* Ag$_{15}$CuTa$_{15}$NbO$_{48}$ in P1, no. 1: r²SCANh density 9.08 g/cm³